First-principles data

Compound & Space group & Case & Theory & Total magnetic moment per atom [μB per atom] \\
\hline
KRbMn2F6 & Fm-3m & +1.5% biaxial strain in the (001) plane & GGA-PBEsol & 0.00 \\